Computed values

With r2SCAN, we obtain for a Hf_Ti center (next to 3 C) in Ti5Al2C2N (R-3m) (sublattice concentration 1/20) a D(E) averaged from about 0.4 eV below to about 0.4 eV above EF of 0.371 states/eV per atom.
With PBEsol, we obtain for a neutral V_Au center in TiNi4Au intermetallic (F-43m) (simulation box of 24 atoms) a D(E) averaged from about 0.4 eV below to about 0.4 eV above EF of 0.869 states/eV per atom.
With HSE06, we obtain for a Hg_In center in Ni2AuIn2 intermetallic (P4/mbm) (sublattice concentration 1/12) a substitutional energy of 0.86 eV.
With r2SCAN, we obtain for a (0 0 1)-oriented surface of Ru4Ni intermetallic (Immm) (film thickness 13.1 Å) a D(E) averaged from about 0.2 eV below to about 0.2 eV above EF of 1.049 states/eV per atom.
Calculations on MgHf3Ti2Ni6 (Immm) with MACE-MPA-0 (machine-learned potential) yield a bulk modulus B of 124 GPa.
Calculations on a neutral V_Zr center in Sc3ZrSn2 intermetallic (P-4m2) (24-atom supercell, referenced to the pure elements) with vdW-DF-C09 (remark: doubtful: it includes the strain energy of another functional's geometry) yield a formation energy E_f of 1.86 eV.
Calculations on an ultrathin sheet of CuI (copper iodide) (P-3m1) (1L) with r2SCAN+D3(BJ) yield a cleavage energy of 0.29 J m⁻².
Calculations on a Sn_Mn center in CsCl-type NiMn (sublattice concentration 1/16) with r2SCAN (remark: doubtful) yield a M_tot per cell of 72.15 Bohr magnetons.